Computed values

crystal	system	theory	remark	quadrupole coupling C_Q of ⁶⁷Zn [MHz]
a-InGaZnO (In:Ga:Zn = 3:1:2)	Zn atom (bonded to 4 O at 1.90 to 2.02 Å), defect-free, quenched sample 6	r2SCAN with semicore states	such values missed their lab check; a learned potential made the glass	-19.9